According to HSE06, a S-for-O substitution ($\mathrm{S_{O}}$) in wurtzite zinc(II) oxide (space group P6$_3$mc) (charge +1, spin 1/2, about C1 symmetry, nucleus: S with 4 Zn at 2.26 to 2.28 Å, part of the defect and with the most spin) (remark: this charge is never the stable one; not fully relaxed; probably depends on the cell's size; sensitive to the k-mesh; the isotropic part lacks core polarization) has a ³³S HFC tensor principal component (smallest in magnitude) of -26.8 MHz, a ³³S A-tensor eigenvalue with the middle absolute value of -27.0 MHz and a ³³S principal hyperfine coupling constant of largest magnitude of 68.2 MHz.